DFT results

We ran r2SCAN+rVV10 on orthorhombic RuB2 and found that its electronic density of states near the Fermi level (within about 0.2 eV) is 0.193 states/eV per atom.

We ran optB88-vdW on Cu2Sb2S5 in C2/m and found that its electronic density of states near the Fermi level (within about 0.2 eV) is 0.562 states/eV per atom.

We ran MACE-MPA-0 (machine-learned potential) on V(Ti) (q = 0) (site 1 of 3) in Ti5Mn4Co intermetallic in P4/mmm, no. 123 (40-atom cell, from the pure elements) and found that its E_form is 3.66 eV.

When the (010) surface of CoRhAs2 in P21/m (3.5 Å film) is calculated with WC (remark: doubtful), the electronic density of states near the Fermi level (within about 0.2 eV) is 0.636 states/eV per atom.

We ran PBEsol+D3(BJ) on SrCaGe (strontium calcium germanide) in P4/nmm, no. 129 and found that its computed minimum vertical band gap is 0.542 eV.

We ran r2SCAN+rVV10 on the (001) surface of Zr3CoBi in P21/m (13.9 Å film) and found that its γ_surf is 1.45 J/m².

We ran MACE-MPA-0 (machine-learned potential) on TaNbPd intermetallic in P4/nmm, no. 129 and found that its E_f is -0.28 eV atom⁻¹.

When Y8P4TeSe3 in Imm2 is calculated with PBEsol, the cell volume per atom is 23.4 Å³ per atom.

When As(N) in Lu2C3N6 in R32, no. 155 (1 in 18) is calculated with r2SCAN+rVV10, the substitutional energy is 2.61 eV.

When the (11-20) surface plane of AgAuCuSn intermetallic in P3m1, no. 156 (8.4 Å film) is calculated with r2SCAN+D3(BJ) (remark: doubtful: it includes the strain energy of another functional's geometry), the γ_surf is 1.06 J/m².

When Mn substituting for Ta in TaNb2MoC2 in P3m1 (1 in 4) is calculated with r²SCAN, the electronic density of states near the Fermi level (within about 0.4 eV) is 0.388 states/eV per atom, the spin polarization around the Fermi energy is 8.36 %, the net magnetic moment of the simulation cell (spin only) is 2.493 μ_B and the largest local magnetic moment (spin contribution) is 3.083 μ_B.

When Y3AsSb2 in Fmmm, no. 69 is calculated with CHGNet 0.3.0 (machine-learned potential), the cell volume per atom is 28.3 Å³ per atom.